Calculated properties

DFT (PBEsol) gives Mg₄IrCu [P4/mmm] a lowest optical phonon at the zone centre (negative if imaginary) of 62.00 cm⁻¹.
DFT (PBEsol) gives CaScNi₂Al₄ [Amm2] a lowest optical phonon at the zone centre (negative if imaginary) of 144.8 cm⁻¹.
DFT-LDA gives Ba₂SnGe [Amm2] a lowest optical phonon at the zone centre (negative if imaginary) of 64.34 cm⁻¹.
EAM (force field) predicts that Au₃Cu₂ [C2/m] has a lowest optical phonon at the zone centre (negative if imaginary) of 84.95 cm⁻¹.
MACE-MPA-0 (machine-learned potential) gives Cu₂ZrSTe₂ [C2/m] a lowest optical phonon at the zone centre (negative if imaginary) of 44.03 cm⁻¹.
DFT (PBEsol) gives MnRh₅In₄ [P4/mmm] a lowest optical phonon at the zone centre (negative if imaginary) of 59.86 cm⁻¹.
PET-OMat-S (machine-learned potential) gives Ca₃CuIn₃Si₂ [P6̄2m] a lowest optical phonon at the zone centre (negative if imaginary) of 79.60 cm⁻¹.
DFT (PBEsol) gives Nb₄AlC₂As [P6̄m2] a lowest optical phonon at the zone centre (negative if imaginary) of 100.3 cm⁻¹.
DFT (PBEsol) gives CdAl₄As₄Se [R3m] a lowest optical phonon at the zone centre (negative if imaginary) of 35.04 cm⁻¹.
MACE-MPA-0 (machine-learned potential) predicts that Mg₇Pd₂Ag [P3m1] has a lowest optical phonon at the zone centre (negative if imaginary) of 52.58 cm⁻¹.
EAM (force field) predicts that CoPt₃Ni₂ [C2/m] has a lowest optical phonon at the zone centre (negative if imaginary) of 48.23 cm⁻¹.
MACE-MPA-0 (machine-learned potential) gives Ni₃CuAl₂ [Cmmm] a lowest optical phonon at the zone centre (negative if imaginary) of 139.4 cm⁻¹.
PET-MAD-S 1.6 (machine-learned potential) predicts that TiNb₂Ge₂ [P4/mbm] has a lowest optical phonon at the zone centre (negative if imaginary) of 120.2 cm⁻¹.
rVV10 gives TiVSn₂S₈ [P2/m] a lowest optical phonon at the zone centre (negative if imaginary) of -166.9 cm⁻¹.
DFT (PBEsol) gives LaY₄Al₂ [R3̄m] a lowest optical phonon at the zone centre (negative if imaginary) of 67.79 cm⁻¹.
SevenNet-l3i5 (machine-learned potential) gives Au₂AgZn [R3̄m] a lowest optical phonon at the zone centre (negative if imaginary) of 44.54 cm⁻¹.
SevenNet-l3i5 (machine-learned potential) gives CaIrP [I41md] a lowest optical phonon at the zone centre (negative if imaginary) of 51.43 cm⁻¹.
MACE-MPA-0 (machine-learned potential) gives HfTiMoNi [F4̄3m] a lowest optical phonon at the zone centre (negative if imaginary) of 119.2 cm⁻¹.
SevenNet-0 (machine-learned potential) gives AgZnGaS₃ [Cm] a lowest optical phonon at the zone centre (negative if imaginary) of 54.94 cm⁻¹.
PET-OMat-S (machine-learned potential) predicts that Hf₂Ni₂GaBi [I4̄2d] has a lowest optical phonon at the zone centre (negative if imaginary) of 72.86 cm⁻¹.
DFT (PBEsol) gives BaMgGa₃ [I4̄m2] a lowest optical phonon at the zone centre (negative if imaginary) of 79.55 cm⁻¹.
DFT (PBEsol) predicts that Fe₄Al₃Si [P4/mmm] has a lowest optical phonon at the zone centre (negative if imaginary) of 138.8 cm⁻¹.
PET-OMat-S (machine-learned potential) predicts that AuAg6Zn2 [C2/m] has a lowest optical phonon at the zone centre (negative if imaginary) of 43.27 cm⁻¹.
PET-OMat-S (machine-learned potential) predicts that Al₄PAs₃ [P3m1] has a lowest optical phonon at the zone centre (negative if imaginary) of 60.19 cm⁻¹.